{"compound": "niobium(V) oxide", "space_group": "No. 10", "system": "-3% uniaxial strain along [010], other dimensions held", "method": "r2SCAN", "remark": "doubtful", "harmonic mean of the directional hole effective masses [m_0]": 1.740}
{"compound": "CaBaH4", "space_group": "P-6m2", "method": "PBEsol", "harmonic mean of the directional hole effective masses [m_0]": 0.251}